First-principles data

Formula  Symmetry  Method  Remark  Density of states within about 0.2 eV of the Fermi level [states/eV per atom]  Mean Fermi velocity [10⁵ m/s]  Spin polarisation near the Fermi level [%]  Largest spin moment on one atom [μB]  Energy relative to the Cmm2 structure [meV/atom]
WMn  Pm-3m  DFT (PBEsol)  not the ground state  1.503  2.892  52.86  0.591  -31.74